Computed values

tetragonal intermetallic W8Mo (I4/mmm, tetragonal), (110) surface plane, 6.7 Å thick film by DFT (PBEsol) -> surface energy σ 3.6 J m⁻²
tetragonal CaRuFeSi2 (calcium ruthenium iron silicide) (I-4m2, tetragonal) by r2SCAN meta-GGA -> lattice parameter a 4.070 Å, c lattice constant 9.701 Å
tetragonal intermetallic Pt4Cu (I4/m, tetragonal), (110) surface plane, 8.6 Å thick film by r2SCAN+SOC -> density of states within about 0.2 eV of the Fermi energy 1.297 states/eV per atom
Ba2YO3F (P4/nmm), Sr substituting for Ba (5-fold site), 1 in 8 by r2SCAN+rVV10 -> substitution energy E_sub 0.1 eV
BaSn5Te6 (C2/m), (010) surface, 13.6 Å film by r2SCAN+SOC -> E_vac − E_CBM 4.3 eV
trigonal La2LuScO6 (lanthanum lutetium scandium oxide) (P3m1, trigonal), (11-20) surface plane, 7.4 Å thick film by HSE06 hybrid DFT -> surface energy σ 0.8 J m⁻²
orthorhombic Ag3PSe4 (Pmn2_1, orthorhombic), point defect Au_{P}, on 1 of 4 sublattice sites by optB88-vdW (remark: doubtful: it includes the strain energy of another functional's geometry) -> substitution energy E_sub 1.5 eV
orthorhombic Si3CGe2 (C222_1, orthorhombic), point defect C_{Si}^0 (next to 1 C), 24-atom supercell, referenced to the pure elements by MACE-MPA-0 (machine-learned potential) -> formation enthalpy 2.0 eV
tetragonal YIrAsO (P4/nmm, tetragonal), point defect Pt_{Ir}, on 1 of 8 sublattice sites by AM05 -> density of states within about 0.4 eV of the Fermi energy 0.358 states/eV per atom
monoclinic ordered MoS1.2Se0.8 (Cm, monoclinic), sheet, layer number N = 1 by PET-MAD-S 1.6+D3(BJ) (machine-learned potential) -> ΔEf -0.9 eV per atom
tetragonal Cs2Sr2PAs (P4mm, tetragonal), point defect V_{Sr}^0, 24-atom supercell, referenced to the pure elements by DFT (PBEsol) -> formation enthalpy 3.9 eV
tetragonal Hf2Ge (hafnium germanide) (I4/mcm, tetragonal), point defect Be_{Ge}, on 1 of 8 sublattice sites by PET-OMAD-S (machine-learned potential) -> substitution energy E_sub 1.8 eV
monoclinic Co3Si4 (cobalt silicide) (C2/m, monoclinic) by DFT (PBEsol) -> ΔEf -0.4 eV per atom
orthorhombic intermetallic SrAuIn (Pnma, orthorhombic), (100) surface plane, 15.3 Å thick film by MACE-MPA-0 (machine-learned potential) -> surface energy σ 0.7 J m⁻²
trigonal SrLaAg2Ge2 (strontium lanthanum silver germanide) (P-3m1, trigonal), point defect V_{Sr}^0, 24-atom supercell, referenced to the pure elements by r2SCAN+SOC (remark: doubtful: it includes the strain energy of another functional's geometry) -> formation enthalpy 4.0 eV
La6RhP2S3 (C2/m) by r2SCAN+SOC -> density of states within about 0.4 eV of the Fermi energy 0.483 states/eV per atom
rhombohedral Zr2S3 (zirconium sulfide) (R-3, rhombohedral), point defect V_{Zr}^0 (site 1 of 3), cell size N_atoms = 40 by vdW-DF3-opt1 -> density of states within about 0.4 eV of the Fermi energy 0.443 states/eV per atom
huanzalaite (MgWO4), point defect Nb_{W}, on 1 of 4 sublattice sites by r2SCAN meta-GGA -> calculated largest energy gap near the Fermi level 3.241 eV, calculated gap between the highest occupied and lowest unoccupied levels 0.350 eV [experimental value: undoped MgWO4 (wolframite, P2/c): band gap 4.06 eV (direct, optical absorption)]
Sr2Pd5P2 (P4/mmm), neutral Sr vacancy (12-fold site), 36-atom cell by r2SCAN meta-GGA -> average outward displacement of the defect's nearest neighbors -0.126 Å, maximum host-atom displacement Δr_max 0.134 Å
trigonal W3VS4Se4 (P3m1, trigonal), point defect v_{W}^0 (next to 6 Se), 36-atom supercell, referenced to the pure elements by rVV10 -> formation enthalpy 4.2 eV
hexagonal intermetallic CaHfCu4Al2 (P-6m2, hexagonal), point defect W_{Hf}, on 1 of 4 sublattice sites by r2SCAN+SOC -> density of states within about 0.4 eV of the Fermi energy 0.379 states/eV per atom
HoFe3C2 (P6/mmm) by DFT (PBEsol) -> lattice parameter a 4.952 Å, c lattice constant 2.794 Å, ρ_calc 9.977 g/cm^3, avg. NN distance rNN 2.131 Å, mean nearest-neighbour (NN) distance of carbon for a coordination number of 6 1.999 Å
orthorhombic intermetallic AuSn (Pnma, orthorhombic), (100) surface plane, 8.7 Å thick film by TM -> calculated bandgap 0.0 eV [experimental value: bulk AuSn (B8_1, P63/mmc): band gap 0 eV (a metal, no gap)]
rhombohedral Ni2FeTaO6 (nickel iron tantalum oxide) (R3, rhombohedral) by revPBE0 -> calculated largest energy gap near the Fermi level 4.286 eV, calculated gap between the highest occupied and lowest unoccupied levels 4.286 eV, max. atomic spin moment ms 4.120 Bohr magnetons
monoclinic ordered Si0.5Ge0.25Sn0.25 (P2/m, monoclinic) by r2SCAN meta-GGA -> lattice parameter a 7.072 Å, lattice parameter b 4.079 Å, c lattice constant 7.111 Å, ρ_calc 4.251 g/cm^3, avg. NN distance rNN 2.459 Å, lattice parameter β (conventional cell) 109.5 °
TiV2Mn (Immm) by r2SCAN meta-GGA -> density of states within about 0.4 eV of the Fermi energy 0.977 states/eV per atom, Voigt–Reuss–Hill shear modulus 46.87 GPa, Young's modulus E in the Hill approximation 130.0 GPa, Poisson's ratio (Hill) 0.387, longitudinal wave velocity of the polycrystalline aggregate 6.273 km/s, aggregate shear-wave velocity VS 2.696 km/s
Ba4PdAg3 (Pmm2), Pt substituting for Pd, 1 in 4 by r2SCAN meta-GGA -> density of states within about 0.4 eV of the Fermi energy 0.669 states/eV per atom
tetragonal intermetallic ScHfGa6 (P4/mmm, tetragonal), point defect Hf_{Sc}^0, 32-atom supercell, referenced to the pure elements by HSE06 hybrid DFT (remark: doubtful: it includes the strain energy of another functional's geometry) -> formation enthalpy 0.6 eV
mcbirneyite (Cu3V2O8), point defect Mn_{Cu} (4-fold site), on 1 of 6 sublattice sites by r2SCAN+rVV10 (remark: doubtful: it includes the strain energy of another functional's geometry) -> substitution energy E_sub -2.7 eV
Cu2CdGeTe4 (I-42m), As substituting for Te, 1 in 16 by OFR2 (remark: doubtful: it includes the strain energy of another functional's geometry) -> substitution energy E_sub 0.5 eV
intermetallic MnFe2PdNi2, (110) film, film thickness ~7 Å, plane indexed on the ordered lattice, Co replacing the outermost Mn atoms by HSEsol -> total magnetic moment per atom 1.9 μB per atom
trigonal AsP (P3m1, trigonal), sheet, layer number N = 1 by HSE06+D3(BJ) (remark: doubtful) -> valence band maximum below the vacuum level 6.6 eV